Task: estimate the HSE06 hybrid DFT result for S migration along Si³⁺–O–Si⁴⁺ in model C of the Si(110)/SiO$_2$ interface (across site 32, Si–O–Si bond angle 155°).
Answer: energy difference for the hop (final minus initial) -0.431 eV and diffusion barrier 0.244 eV

Task: estimate the HSE06 hybrid DFT result for the elementary diffusion step of carbon along an O-Si⁴⁺-O linkage in amorphous SiO$_2$ (structure C, around site 72, Si-O-Si bridging angles 135° and 128°).
Answer: energy difference for the hop (final minus initial) 0.456 eV and diffusion barrier 3.05 eV

Task: estimate the PET-MAD (a learned potential) result for P hopping along Si⁰-Si²⁺-O at a Si(001)/SiO2 interface, model A (entry 34: Si-Si 2.38 Å, Si-O-Si 142°).
Answer: energy difference for the hop (final minus initial) 1.19 eV and diffusion barrier 1.76 eV

Q: What does HSE06 hybrid DFT give for the Ga diffusion path Ge–O–Si⁴⁺ across bridge 1 (∠Si–O–Si = 125°) in -1.2%-strained Si(110)/SiO$_2$ interface model A with Ge substituting for Si³⁺ and a net charge of +1?
A: The energy difference for the hop (final minus initial) is 1.10 eV and the diffusion barrier is 1.62 eV.

Task: estimate the PET-MAD (a learned potential) result for B hopping along Si³⁺-O-Ge(for Si³⁺) at a thick rough Si(001)/SiO2 interface, model C (across 24: Si-O-Si 147°) with charge +1.
Answer: energy difference for the hop (final minus initial) -0.075 eV and diffusion barrier 1.43 eV

Task: estimate the PET-MAD (a learned potential) result for B migration along O–Si⁴⁺–O at the Si(001)/SiO$_2$ interface (model A, site 21, Si–O–Si angles 144° and 139°).
Answer: energy difference for the hop (final minus initial) 0.608 eV and diffusion barrier 1.48 eV

Task: estimate the PET-MAD (a learned potential) result for the Ge atom jumping along Si(0)–Si(III)–O in Si(001)/SiO$_2$ interface model A (entry 1, Si–Si = 2.39 Å, Si–O–Si = 118°) at strain ε = +6.0%.
Answer: energy difference for the hop (final minus initial) 1.72 eV and diffusion barrier 1.72 eV

Q: What does HSE06 hybrid DFT give for As hopping along Si⁰-Si²⁺-O at a Si(110)/SiO2 interface, model A (entry 40: Si-Si 2.33 Å, Si-O-Si 145°) with charge +1?
A: The energy difference for the hop (final minus initial) is 1.76 eV and the diffusion barrier is 2.54 eV.

Q: What does PET-MAD (a learned potential) give for N migration along Si³⁺–O–Si³⁺ at the Si(111)/SiO$_2$ interface (model A, across site 36, Si–O–Si angle 152°)?
A: The energy difference for the hop (final minus initial) is 0.103 eV and the diffusion barrier is 0.463 eV.

Task: estimate the PET-MAD (a learned potential) result for Sb migration along the Si⁰–Si³⁺–O path at the Si(001)/SiO$_2$ interface (model A, entry 1, Si–Si = 2.39 Å, Si–O–Si = 118°).
Answer: energy difference for the hop (final minus initial) 0.559 eV and diffusion barrier 0.838 eV